Computed values

| compound | space group | system | method | remark | result |
|---|---|---|---|---|---|
| beta-Ga2O3 | C2/m | Mg on Ga's site next to a vacancy of Ga, on the Ga site with 4 O neighbours at a mean 1.84 Å and the Ga site with 6 O neighbours at a mean 2.00 Å, net spin 2 μB at charge -2 and 1 μB at charge -3, in a metastable form at charge -2 | hybrid DFT (HSE06) | the pair isn't bound at some charges; an unsure charge correction; its two charges lie on unlike sites; such energies were too low in their lab check | vertical emission energy for radiative capture of an electron by the defect in charge state -2 0.84 eV; vertical excitation energy from the defect level to the CBM, initial charge state -3 3.44 eV |
| cubic Y2O3 | Ia-3 | Ge substituting for Y, on the Y site with 6 O neighbours at a mean 2.28 Å, net spin 1 μB at charge 0 and 0 μB at charge -1 | HISS | one charge is never the lowest (negative U); the host also self-traps holes; such values missed their lab check | vertical emission energy for radiative capture of a hole by the defect in charge state -1 2.14 eV; optical ionization energy (vertical) for hole detrapping from charge 0 5.51 eV |